{"compound": "freestanding (101)-oriented tetragonal ZrO₂ (P42/nmc) thin film with a thickness of 6 cation layers", "system": "indexed with a = 3.6 Å, b = 3.6 Å, c = 5.2 Å, no adsorbates, Dy-doped in the second cation layer, 2 Dy on Zr sites and 1 O vacancy per 45 Å² cell", "method": "one-shot HSE06 on r2SCAN+rVV10 orbitals and geometries", "remark": "not checked against measurements", "energy of solution per Dy ion, bixbyite Dy₂O₃ taken up, monoclinic ZrO₂ given off [eV per Dy]": -0.637}